Computed values

* TiNiPt2AlGa (Pmm2), Pmm2 order with 100% unlike pairs: MACE-MPA-0 (machine-learned potential) E_rel (reference: Pmm2 ordering, 0% unlike pairs) -1.376 meV atom⁻¹
* Nb2WReS8 (Amm2, orthorhombic): PET-OMat-S (machine-learned potential) (remark: doubtful: it includes the strain energy of another functional's geometry) E_rel (reference: Pmm2 ordering, 0% unlike pairs) -57.56 meV atom⁻¹